Computed values

Task: estimate the transition-state theory on HSE06-D3(BJ)//r2SCAN+rVV10 result for the reaction Si-H* + MoO2Cl2 → Si-MoO2Cl* + HCl on H-terminated 4H-SiC(0001) (one H per surface Si atom) (A = 0.98 nm², P = 10 Pa) (remark: r2SCAN+rVV10 missed its lab check on sticking probabilities; a lower path may exist; on the hexagonally stacked one of this polytype's two terraces; with estimated vibrations).
Answer: log10[k(250 °C)/s⁻¹] for the adsorbed precursor state reacting -12.4

Task: estimate the r2SCAN-D4//ωB97X-D3(BJ) result for the gas-phase dissociative electron attachment e⁻ + Ti(vinyl)(OMe)3 → Ti(vinyl)(OMe)2⁻ + OCH3 (remark: not checked against measurements; a ground state's spin is unsure).
Answer: E$_{th}$ (thermochemical, 0 K) 3.93 eV

Q: What does PBEsol give for wurtzite-structure Ga$_{0.75}$Sc$_{0.25}$N with 16.7% of its cation sites occupied by In (zero stress, single Ga$_{28}$Sc$_{12}$In$_{8}$N$_{48}$ SQS, homogeneous polarization switching via the nonpolar h-BN-like phase) (remark: the same calculation in r2SCAN+rVV10 missed its lab check; real films switch at far lower fields)?
A: The intrinsic coercive field for forward switching, from the steepest slope of the energy path is 21.4 MV/cm and the intrinsic E$_{c}$ from the steepest slope of the path (backward) is 22.0 MV/cm.

Task: estimate the transition-state theory on r2SCAN+rVV10 result for the reaction O-H* + HfCp2Cl2 → O-Hf(C5H5)Cl2* + CpH (HfCp2Cl2 = dichlorobis(cyclopentadienyl)hafnium) at a full inhibitor layer of bis(dimethylamino)dimethylsilane (bound by SiMe2(NMe2)2 + H* → SiC4H12N* + C2H7N; 2.1 per nm²) on amorphous SiO$_{2}$ with 4.1×10¹⁴ OH/cm² (A = 1.45 nm², P = 10 Pa) (remark: not checked against measurements; one patch of a glass that a learned potential made; the slab has a lower form; with estimated vibrations).
Answer: log10 of the prefactor of the reaction from the adsorbed state in s⁻¹ at 250 °C 10.6 and log10[k(250 °C)/s⁻¹] for the adsorbed precursor state reacting -10.9

Task: estimate the rev-vdW-DF2 result for one germanium atom incorporated on the silicon sublattice of CoSi at 0.6 Å below the Co/Si-terminated (100) face (remark: this method missed its lab check on pure metals; the clean slab may be magnetic).
Answer: formation energy of substitutional Ge on the Si site (referenced to the elemental solids) 0.51 eV

Q: What does RPBE//rev-vdW-DF2 give for the reaction AlI* + H* → Al* + HI* on Al-terminated Al3Ti(110) (remark: this method puts whole depositions too far uphill)?
A: The surface reaction energy ΔE, each adsorbate in its own cell is 1.48 eV.

Q: What does transition-state theory on rev-vdW-DF2//r2SCAN+rVV10 give for the reaction [C5H7O2]* + Hf(NMe2)4 → NMe2* + [C5H7O2]Hf(NMe2)3* (Hf(NMe2)4 = tetrakis(dimethylamido)hafnium) at a full inhibitor layer of acetylacetone (enol) (bound by Hacac + OH* → C5H7O2* + H2O; 3.0 per nm²) on hydroxylated m-ZrO$_{2}$($\bar{1}$11) with 4.5 bridging OH/nm² (A = 1.33 nm², P = 10 Pa) (remark: not checked against measurements; from a constrained structure, not a true saddle; with estimated vibrations)?
A: The log10[k(250 °C)/s⁻¹] for the adsorbed precursor state reacting is -33.7.

Task: estimate the optB88-vdW//rev-vdW-DF2 result for Ir(hfac)(CO)2 adsorbed on Ir(211) (hfac: hexafluoroacetylacetonate) (remark: the same calculation in rev-vdW-DF2 missed its lab check on binding energies; some starts fell apart, so it may be short-lived).
Answer: Gibbs adsorption energy within the harmonic approximation at 200 °C and 10 Pa -2.75 eV, Gibbs adsorption energy within the harmonic approximation at 300 °C and 10 Pa -2.45 eV and Gibbs adsorption energy within the harmonic approximation at 400 °C and 10 Pa -2.16 eV

Q: What does rev-vdW-DF2 give for the reaction (Cp)* → cyclo[CCHCHCHCH]* + H* on Si-terminated TiSi(210) (axes b < c < a) (remark: not checked against measurements)?
A: The surface reaction energy ΔE, each adsorbate in its own cell is -0.05 eV.

Q: What does PBEsol give for the 4-formula-unit SrTiO$_{3}$ perovskite supercell with 3 Ba substituted for Sr (lowest arrangement found, (001) film at -2% biaxial strain, space group P4mm, pseudocubic axes a ≤ b, single domain at 0 K and fixed strain) (remark: the same calculation in r2SCAN+rVV10 missed its lab check; for one orientation of the dopants; the cell is polar, so this may be a frozen ferroelectric's response; omits the quantum motion that keeps real SrTiO3 non-polar)?
A: The mean zero-frequency dielectric permittivity ε(0) is 112, the static dielectric constant ε$_{s}$ normal to the film plane is 27.3, the static dielectric constant along a is 155, the b-axis static k value is 155 and the zero-frequency relative permittivity for E ∥ c is 27.3.

Q: What does r2SCAN give for Ta in Im-3m (under a constant hydrostatic pressure of 8 GPa, in shear on (112) along [-1-11], other stresses relaxed, stress and strain counted from the hydrostatic state) (remark: past the first instability in r2SCAN)?
A: The volumetric strain at a shear strain of 17.5% is 0.8 %, the volumetric strain at a shear strain of 19.5% is 0.9 %, the volumetric strain at a shear strain of 21% is 1.0 %, the volumetric strain at a shear strain of 22.8% is 1.2 % and the volumetric strain at a shear strain of 24.5% is 1.3 %.

Task: estimate the HSE06 on r2SCAN geometries result for GaN in P6$_{3}$mc (wurtzite, uniaxial compression along [10$\bar{1}$0], all other stress components relaxed) (remark: not checked against measurements).
Answer: compressive strength of the perfect crystal (estimated at the strain of the r²SCAN stress peak) 37.7 GPa

Q: What does ωB97M-V//ωB97X-D3(BJ) give for the gas-phase ion-pair formation e⁻ + SnCl2(OiPr) → SnCl2⁻ + OiPr⁺ (rearranged) + e⁻ (remark: not checked against measurements)?
A: The E$_{th}$ (thermochemical, 0 K) is 5.35 eV.

Task: estimate the transition-state theory with Eckart tunneling on r2SCAN-D4//ωB97X-D3(BJ) result for the gas-phase oxidative addition of SiH$_{2}$Cl$_{2}$ to Ir(acac)(CO)$_{2}$ to give IrH(SiHCl$_{2}$)(acac)(CO)$_{2}$ (acac: acetylacetonate) (remark: the same calculation in ωB97M-V missed its lab check on rates; may be far slower at low pressure).
Answer: log10 of the high-pressure-limit rate constant (cm³ molecule⁻¹ s⁻¹) at 100 °C -21.3, log10 of the high-pressure-limit rate constant (cm³ molecule⁻¹ s⁻¹) at 200 °C -20.0, log10 of the high-pressure-limit rate constant (cm³ molecule⁻¹ s⁻¹) at 300 °C -19.2 and log10 of the high-pressure-limit rate constant (cm³ molecule⁻¹ s⁻¹) at 400 °C -18.5

Q: What does r2SCAN+rVV10 give for tetragonal Hf$_{0.5}$Zr$_{0.5}$O$_{2}$:Si (P42/nmc, Si at 6.25% of cations) (epitaxial constraint: polar phase (111), biaxial strain -3%, orientation of lowest energy for this phase, 1 SQS, Hf$_{15}$Zr$_{15}$Si$_{2}$O$_{64}$) (remark: not checked against measurements; the tetragonal cell is distorted, and is tetragonal only on average)?
A: The average high-frequency dielectric constant ε$_{∞}$ is 4.74.

Task: estimate the rev-vdW-DF2 result for the splitting of adsorbed TaNF$_{3}$ into adsorbed TaNF$_{2}$ and one fluorine adatom on the nitrogen-terminated (10$\bar{1}$1) plane of epsilon-phase TaN (remark: this method missed its lab check).
Answer: activation barrier relative to the adsorbed reactant 0.48 eV

Q: What does transition-state theory on r2SCAN+rVV10 give for the reaction PhPO3H2 → C6H6O3P* + H* (by C-H scission; PhPO3H2 = phenylphosphonic acid) on bare W(110) surface (A = 1.13 nm², P = 10 Pa) (remark: this method missed its lab check on sticking probabilities; with estimated vibrations)?
A: The log10 of the prefactor of the reaction from the adsorbed state in s⁻¹ at 250 °C is 12.9 and the log10[k(250 °C)/s⁻¹] for the adsorbed precursor state reacting is 4.6.

Q: What does r2SCAN-D4//rev-vdW-DF2 give for solid Rh(cod)(C5H5) (molecular crystal, space group P21/c, 4 formula units per primitive cell, hypothetical packing copied from the Co analogue) (remark: the same calculation in rev-vdW-DF2 missed its lab check on differences between like compounds; melting and decomposition are ignored; this method overstates metal-organics' vapor pressures, on average over tenfold; a very soft mode may overstate the entropy and pressure)?
A: The log10(p$_{vap}$/Pa) at 25 °C is -0.1, the log10(p$_{vap}$/Pa) at 50 °C is 1.1, the log10(p$_{vap}$/Pa) at 100 °C is 3.1, the log10(p$_{vap}$/Pa) at 150 °C is 4.6 and the T$_{sub}$ at a vapor pressure of 1 Torr is 346 K.

Q: What does HSE06 give for a peroxide defect formed by hole self-trapping (charge state +2) in a-InGaZnO$_{4}$ (on atoms at most a few Å from an O site at the VB maximum, starting bond distances to Zn/In/In = 1.91/2.04/2.10 Å, E$_{C}$ − E$_{F}$ = 0, ref. perfect film) (remark: a learned potential made the glass; not checked against measurements, and a related check on crystals missed; one site in one model)?
A: The formation energy at charge +2 is 3.10 eV.

Task: estimate the PBEsol result for Mn on Mo's site next to a vacancy of Mo in Mo in Im-3m (in the lowest form on its migration path) (remark: a rival form or path lies close; this method missed its lab check).
Answer: minimum principal component of the elastic dipole tensor (positive = expansive) -16.4 eV, middle principal value of the elastic dipole tensor P$_{ij}$ (positive = expands the crystal) -16.4 eV and P$_{1}$ (elastic dipole principal values ordered P$_{1}$ ≥ P$_{2}$ ≥ P$_{3}$, positive for dilatation of the crystal) -15.8 eV

Q: What does r2SCAN+rVV10 give for the etch step (*Ge)2(*GeF)SiF + HF(g) → (*Ge)(*GeF)SiF2 + *GeH (HF breaking the Si-Ge back bond; Ge in place of three of the site's Si neighbours) on F-terminated Si(100)-(2×1) (one F per dimer atom) (1.18 nm² surface cell)?
A: The change in surface-normal dipole per cell at the TS vs. the pre-reaction surface (outward positive) is 0.07 e Å, the net charge on the reacting Ge atom at the transition state from Hirshfeld population analysis is -0.07 e, the net charge on the reacting Si atom at the transition state from Hirshfeld population analysis is 0.27 e, the net charge on the reacting F atom at the transition state from Hirshfeld population analysis is -0.05 e, the net charge on the reacting H atom at the transition state from Hirshfeld population analysis is 0.10 e and the Δμ$_{⊥}$ per cell (initial surface → adsorbed products, outward positive) is -0.02 e Å.

Q: What does HSE06 give for an In atom occupying a Hf lattice site (In$_{\mathrm{Hf}}$) in monoclinic HfO$_{2}$ (Δμ$_{i}$ = 0 for all elements, relative to the elemental phases) (remark: a hybrid suits this metal reservoir poorly; not checked against measurements)?
A: The formation energy with the Fermi level at midgap is 6.54 eV, the favored charge state for the Fermi level at the gap center is -1 e, the formation energy in the +2 charge state with the Fermi level at the valence band maximum is 7.25 eV, the formation energy in the +1 charge state with the Fermi level at the valence band maximum is 7.46 eV and the formation energy in the -1 charge state with the Fermi level at the valence band maximum is 9.38 eV.

Q: What does HSE06 ΔSCF on r2SCAN+rVV10 geometries give for a Si atom (in Cl4H2NSi2; bonded to N, Cl and Si, and to N of the surface) of the adsorbed product of the step N-Si(SiCl3)Cl2* + NH3 → N-Si(SiCl3)Cl(NH2)* + HCl (earlier: Si2Cl6 binds at N-H and loses Cl as HCl; SiCl3 = trichlorosilyl) on β-Si3N4(0001) with 6.0 NH2 and 6.0 NH per nm² (coverage 0.67 per nm²) (remark: its lab check passed, but had no case like this; the product may have lower forms)?
A: The Si 2p3/2 XPS peak position on a binding-energy scale zeroed at the adsorbate-free surface's vacuum level and calibrated with one measured line is 105.85 eV and the XPS chemical shift of Si 2p3/2 from the substrate component is 1.17 eV.

Task: estimate the B2GP-PLYP-D3(BJ)//ωB97X-D3(BJ) result for the electron-induced dipolar dissociation of gaseous SiOF$_{2}$ into F⁻ and SiOF⁺ (remark: not checked against measurements).
Answer: E$_{th}$ (thermochemical, 0 K) 12.80 eV